Ga3AlP2Sb2 [Cmm2], +3% uniaxial strain along [001] by B3LYP (remark: without LO-TO splitting) -> highest zone-center phonon 364 cm⁻¹
Ag₂Cu₂InSn [#107] by HSE06 hybrid DFT (remark: without LO-TO splitting) -> highest zone-center phonon 164 cm⁻¹